Calculated properties

We ran HSE06 + spin-orbit coupling on Si0.6875Ge0.3125/Si0.25Ge0.75 on Si0.8125Ge0.1875(001) and found that its band offset CBM(second layer) − CBM(first layer) is 0.169 eV, its band offset VBM(first layer) − VBM(second layer) is -0.458 eV, its calculated energy gap of the first layer is 0.987 eV and its calculated energy gap of the second layer is 0.699 eV.